Calculated properties

compound & case & method & remark & result \\
\hline
the Σ3 (110) twist grain boundary in bcc Mo & - & RPBE & not checked against measurements & ideal work of separation 4.70 J/m^2 \\
7 Cl/nm² at the interface of two hcp Ru(0001) crystals & listed from the bottom up, close-packed rows parallel & GGA-PBEsol & the same calculation in r2SCAN missed its lab check; an idealized interface & work of separation W$_{sep}$ at the weakest plane 1.75 J/m^2 \\
CsCl-type RuAl(110) with 3.2 N/nm² at its interface with another CsCl-type RuAl(110) & listed from the bottom up, close-packed rows parallel & RPBE & the same calculation in r2SCAN missed its lab check; an idealized interface; a lower structure may exist & work of separation W$_{sep}$ at the weakest plane 3.38 J/m^2 \\
the fcc Ir(111) / 6.9 N atoms per nm² / fcc Ir(111) junction & listed from the bottom up, close-packed rows parallel, the two leads aligned & RPBE & the same calculation in r2SCAN missed its lab check; an idealized interface & work of separation W$_{sep}$ at the weakest plane 1.88 J/m^2 \\
Σ43 (335)[1-10] symmetric tilt grain boundary in fcc Rh & - & RPBE & not checked against measurements; a lower structure may exist; may depend on the cell's size & ideal work of separation 3.04 J/m^2 \\
CsCl-type IrAl(110) with 7.9 Cl/nm² at its interface with another CsCl-type IrAl(110) & listed from the bottom up, close-packed rows parallel & RPBE & the same calculation in r2SCAN missed its lab check; an idealized interface; a small or negative work is unsure & work of separation W$_{sep}$ at the weakest plane -0.10 J/m^2 \\
Σ3 (110)/(114)[1-10] asymmetric tilt grain boundary in fluorite CoSi2 & - & r²SCAN & not checked against measurements; may include another fault beside the boundary; a lower structure may exist; may not be converged; may depend on the cell's size & ideal work of separation 3.08 J/m^2 \\
Σ17(334) symmetric tilt grain boundary with rotation axis [1$\bar{1}$0] in bcc niobium & - & RPBE & not checked against measurements & ideal work of separation 3.37 J/m^2 \\
the Σ5 (430)/(100)[001] asymmetric tilt grain boundary in fcc Ag & - & r²SCAN & not checked against measurements; the cut leaves faces that lie above the crystal's plain ones & ideal work of separation 1.66 J/m^2 \\
[$\bar{1}$11] symmetric tilt GB Σ21(541) of FCC aluminum & - & r²SCAN & not checked against measurements; the work of separation may be too high & ideal work of separation 1.65 J/m^2 \\
Σ5 (430)/(100)[001] asymmetric tilt grain boundary in CsCl-type RhAl & - & r²SCAN & not checked against measurements & ideal work of separation 3.13 J/m^2 \\
the Σ17 (530)[001] symmetric tilt grain boundary in β-Sn & - & GGA-PBEsol & not checked against measurements; the work of separation may be too high; may depend on the cell's size; the boundary is a wide layer & ideal work of separation 0.95 J/m^2 \\
Σ31 (651)[-111] symmetric tilt grain boundary in diamond-cubic Si & - & GGA-PBEsol & not checked against measurements; may depend on the cell's size & ideal work of separation 2.61 J/m^2 \\
Σ3 [1$\bar{1}$0] tilt ATGB in fcc Cu with (11 11 $\bar{1}$) and (115) terminating planes & - & r²SCAN & not checked against measurements; may depend on the cell's size & ideal work of separation 3.26 J/m^2 \\
asymmetric Σ3 (441)//(225) tilt boundary about [1$\bar{1}$0] in BCC Ta & - & GGA-PBEsol & not checked against measurements; a lower structure may exist; may depend on the cell's size & ideal work of separation 4.61 J/m^2 \\
(21$\bar{3}$4) twin boundary in rhenium with the hexagonal close-packed structure & - & r²SCAN & not checked against measurements & ideal work of separation 5.88 J/m^2 \\
the Σ9 (111)/(-1-15)[1-10] asymmetric tilt grain boundary in bcc W & - & r²SCAN & not checked against measurements & ideal work of separation 5.07 J/m^2 \\
Σ17(410)[001] STGB in rocksalt MgO & - & HSE & not checked against measurements & ideal work of separation 1.09 J/m^2 \\
(21$\bar{3}$2) twin plane in WC-type WC & - & r²SCAN & not checked against measurements & ideal work of separation 5.07 J/m^2 \\
Σ13 (31$\bar{4}$0)[0001] STGB in AlB$_{2}$-type TiB$_{2}$ & - & RPBE & not checked against measurements & ideal work of separation 5.15 J/m^2 \\
the Σ35 (513)[11-2] symmetric tilt grain boundary in fluorite NiSi2 & - & GGA-PBEsol & not checked against measurements; a lower structure may exist; the cut leaves faces that lie above the crystal's plain ones & ideal work of separation 2.42 J/m^2 \\
Σ17(410)[001] STGB in rocksalt TaC & - & GGA-PBEsol & not checked against measurements & ideal work of separation 2.06 J/m^2 \\
the (011) twin boundary in C54 TiSi2 & with a the shortest axis and c the longest & r²SCAN & not checked against measurements & ideal work of separation 3.71 J/m^2 \\
interface between Al- and Al$_{2}$-terminated θ-CuAl$_{2}$(110) slabs with 8.2 interfacial C atoms per nm² & listed from the bottom up, close-packed rows parallel & r²SCAN & this method missed its lab check; an idealized interface; the parted faces rebuild; a lower structure may exist & work of separation W$_{sep}$ at the weakest plane 2.11 J/m^2 \\
the Σ7 (321) twin boundary in B20 CoSi & - & GGA-PBEsol & not checked against measurements & ideal work of separation 3.86 J/m^2 \\